Computed values

CeYAg$_{4}$In$_{2}$ [P4/mmm, no. 123]
functional: r2SCAN meta-GGA
remark: doubtful
net magnetization: 0.12 μB per atom